DFT results

crystal; space group; case; method; remark; γ_surf [J/m2]
intermetallic Ba₃Sr(110) surface; Fm-3m, no. 225; d_slab = 13.7 Å; DFT (PBE); doubtful: it includes the strain energy of another functional's geometry; 0.33